DFT results

formula  space group  theory  remark  formation energy referenced to the P4/mmm phases of La2CoPdC and La2CoAuC [meV/atom]
La4Co2PdAuC2  #139  HSE06  doubtful: the cell and its end members may not have kept one structure  -1.185